Calculated properties

Crystal & Functional & Remark & Formation energy of the Nb vacancy [eV] & Formation energy of the Nb self-interstitial [eV] \\
\hline
Nb self-diffusion along the Σ3 (111)[1-10] symmetric tilt grain boundary in bcc Nb & r²SCAN & this method missed its lab check; the interface's composition is only metastable; a lower structure of the clean boundary exists & -0.27 & 0.41 \\